First-principles data

| Crystal | Space group | Theory | Volume [Å³/atom] |
|---|---|---|---|
| orthorhombic Sc$_{2}$Zn$_{5}$Hg | Amm2 | PBEsol | 17 |